First-principles data

Formula & Space group & Case & Method & Remark & Result \\
\hline
[Ca(C$_{6}$H$_{5}$O$_{7}$)(H$_{2}$O)$_{5}$]⁻ anion in water & - & dodecahedral, singlet, ligand bound by 1 alcohol OH and 2 carboxyl O, protonated at coordinated alcohol O; ligand, in any protonation state: citrate & ωB97M-V/SMD//B3LYP-D4 with no outer waters & - & highest occupied MO energy -9.429 eV; energy of the lowest unoccupied molecular orbital (which may be diffuse) 0.553 eV; implicit solvation energy -491.7 kJ mol⁻¹; molecular dipole moment referenced to the center of mass 29.04 D \\
NiCp2 adsorbed on bare NiSi(010), in the setting Pnma, whose b is the shortest axis & - & coverage 0.89 per nm², intact & vdW-DF2 & partly dissociated, with a bond stretched by over 18%; the thin slab distorts; the surface is metastable, as it has a lower form & shortest interfacial C-Si bond, adsorbate C to substrate Si 1.99 Å \\
monoclinic ZrO$_{2}$ & P2$_{1}$/c & point defect $\mathrm{Zn_{Zr}}$, charge state -2, free-carrier scattering neglected, defect concentration 1 × 10²⁰ cm⁻³, directionally averaged & PBEsol (partly with r2SCAN force constants) + T-matrix and Boltzmann transport & the same calculation in r2SCAN missed its lab check on dopants that give free carriers; the host's anharmonic force constants fit less well than usual & phonon thermal conductivity at room temperature with the defect's mass mismatch but unchanged force constants 10.6 W/(m·K) \\
a-Al$_{2}$O$_{3}$/a-InGaZn$_{4}$O$_{7}$ interface with a nearby oxygen vacancy & - & 6.7 Å into the amorphous InGaZn4O7 from interface 2, total charge +1, reaction: H in the O vacancy → the vacancy + H on a nearby anion & HSE06 + transition-state theory with a kT/h prefactor & one path at one site in one model; not checked against measurements & log10(k$_{f}$/s⁻¹) with zero-point energy correction at 125 °C -4.5; log10(k$_{f}$/s⁻¹) with zero-point energy correction at 400 °C 2.8 \\
*Mo(NH$_{2}$)F$_{5}$ → *Mo(HF)(NH)F$_{4}$ on β-Mo$_{2}$N(001) (Mo/N termination) & - & - & RPBE//rev-vdW-DF2 & this method puts whole depositions too far uphill; a bond is so stretched that an adsorbate may be little more than its pieces & reaction energy for separately adsorbed reactants and products 1.15 eV \\
subsurface interstitial P under the Ni-terminated δ-Ni2Si(100) surface & - & axes b < a < c, 1.9 P atoms/nm², most stable site up to 2.15 Å deep & rev-vdW-DF2 & a host atom moved far off its site & frozen-host frequency of the lowest-lying of the three vibrational modes of the phosphorus atom 256 cm⁻¹; P vibrational frequency (second highest of three modes, frozen lattice) 332 cm⁻¹; highest of three vibrational eigenfrequencies with only the P atom free to move 338 cm⁻¹ \\
an isolated pair of neutral Mg and Xe atoms & - & lowest electronic state found, relative to the separate atoms & scalar-relativistic CCSD(T) & not checked against measurements & interatomic potential at 3 Å 0.452 eV; interatomic potential at 3.25 Å 0.252 eV; interatomic potential at 3.5 Å 0.137 eV; interatomic potential at 3.75 Å 0.071 eV; interatomic potential at 4 Å 0.036 eV \\
an adlayer of atomic Cl on Si/Ti-terminated Ti5Si3(0001) & - & 1.44 nm² cell & RPBE//rev-vdW-DF2 & not checked against measurements; its magnetic state may differ from rev-vdW-DF2's; the program warned about an electronic state & integral formation energy per adsorbate at 0.7 nm⁻², referred to gaseous Cl$_{2}$ -3.15 eV; integral formation energy per adsorbate at 2.8 nm⁻², referred to gaseous Cl$_{2}$ -2.81 eV; integral formation energy per adsorbate at 11.1 nm⁻², referred to gaseous Cl$_{2}$ -1.42 eV \\
addition MoO$_{2}$Cl$_{2}$(g) + SiH$_{4}$(g) → Mo(SiH$_{3}$O)(OH)Cl$_{2}$(g) & - & - & PBE0-D3(BJ)//ωB97X-D3(BJ) & not checked against measurements & enthalpic barrier at 298 K from infinitely separated reactants along the singlet reaction path 150.6 kJ mol⁻¹ \\
SiI$_{4}$(ads) → SiI$_{3}$(ads) + I(ads) on Si-terminated NbSi$_{2}$(10$\bar{1}$2) & - & - & rev-vdW-DF2 & this method missed its lab check; it probably has a faster way to split & activation energy (E$_{a}$) relative to the adsorbed reactant state 0.16 eV; E$_{TS}$ − E(gas-phase reactant) -0.78 eV \\
bond cleavage in HCHO* yielding CH$_{2}$* and O* on the (0001) facet of Ru after preadsorption of 1.9 C5H4Et per nm² & - & supercell area of 1.59 nm² & RPBE//rev-vdW-DF2 & not checked against measurements & reaction energy for separately adsorbed reactants and products -0.46 eV \\
monoclinic P21/c Hf$_{0.5}$Zr$_{0.5}$O$_{2}$ & - & film constrained in plane to the (101) net of the polar phase, biaxially strained by -2%, own lowest-energy orientation, alloy modeled by one Hf$_{16}$Zr$_{16}$O$_{64}$ SQS & DFT (PBEsol) & not checked against measurements; the monoclinic phase is strongly distorted & mean static relative permittivity at constant strain 28.3; static permittivity normal to the film (at fixed strain, with its long axis at about 45° to the film's normal, its twofold axis in the film's plane and the normal within its acute angle) 23.3; one third of the trace of the optical dielectric tensor 5.12; smallest principal static relative permittivity, strain-clamped 17.3; middle principal static relative permittivity at fixed strain 24.3; largest principal static relative permittivity ε^S 43.4 \\